Q: What does SCAN0 give for Sb2SnTeSe4 (space group P1)?
A: The calculated band gap is 2.67 eV.

Q: What does DFT-r2SCAN give for a germanium atom occupying a gallium lattice site (Ge_Ga) (site 2 of 2) in Ga2AlB2As5 (space group R3m, no. 160) (substitution level 1/6)?
A: The substitution energy is 1.61 eV.

Q: What does DFT-r2SCAN give for BaCu2P4 (space group I4/mmm, no. 139)?
A: The lattice constant a is 6.616 Å, the lattice constant c is 6.054 Å, the density is 4.866 g/cm³, the mean distance to the nearest neighbour is 2.420 Å and the mean distance from Cu to its 4 nearest neighbours is 2.299 Å.

Task: estimate the RS-DDH result for a neutral vacancy on the lithium sublattice (V_Li) (site 3 of 5) in Li8TeSe3O16 (space group P2, no. 3) (28-site supercell) (remark: doubtful: the cell, or its vacuum, may be too small for this result).
Answer: calculated widest gap near the Fermi level 3.973 eV, calculated gap between filled and empty levels 3.973 eV and largest spin moment on one atom 0.449 μB

Task: estimate the DFT-r2SCAN result for Ba3SrSnS5 (space group Cm) (remark: doubtful).
Answer: electron effective mass 0.30 m_e

Q: What does r2SCAN+D3(BJ)-ATM give for Tl substituting for Cs in CsCaBr3 (space group Cmcm) (1 in 6)?
A: The calculated widest gap near the Fermi level is 4.840 eV and the calculated gap between filled and empty levels is 4.840 eV.

Task: estimate the DFT-HSE06 result for a neutral vacancy on the fluorine sublattice (V_F) (site 6 of 6) in CsSnGaF6 (space group P1, no. 1) (27-site supercell).
Answer: calculated widest gap near the Fermi level 2.363 eV, calculated gap between filled and empty levels 1.889 eV, net spin moment of the cell 1 μB and largest spin moment on one atom 0.132 μB

Task: estimate the DFT-r2SCAN result for a (0 1 0)-oriented Ag5Cu surface (space group Cm, no. 8) (8.5 Å thick film).
Answer: surface energy 1.10 J/m2

Task: estimate the WC result for RbScIn2Cl6 (space group R3, no. 146).
Answer: calculated widest gap near the Fermi level 2.803 eV and calculated gap between filled and empty levels 2.803 eV

Task: estimate the AM05 result for VMoGe4 (space group Cmme).
Answer: calculated band gap 0.00 eV

Q: What does DFT-PBEsol give for HfTa (space group Pm-3m, no. 221)?
A: The bulk modulus is 148 GPa.

Q: What does DFT-HSE06 give for a (11-20)-oriented LaYCu2O4 surface (space group P-3m1, no. 164) (3.7 Å thick film)?
A: The surface energy is 0.63 J/m2.